Calculated properties

Q: What does HSEsol give for an ultrathin sheet of platinum disulphide (PtS₂) (R3̄m) (layer count 3)?
A: The electron effective mass is 0.34 electron masses.

Q: What does r2SCAN+D3(BJ) give for a sheet of Hf4PtS10 (C2/m) (1 layer)?
A: The electron effective mass is 0.71 electron masses.

Task: estimate the r2SCAN+D3(BJ) result for Mo3S5Te (Cm).
Answer: electron effective mass 0.67 electron masses

Q: What does rev-vdW-DF2 give for BiSb₃S₂Te₄ (Pm) (remark: doubtful: the gap is so narrow that the bands may be inverted)?
A: The electron effective mass is 0.16 electron masses.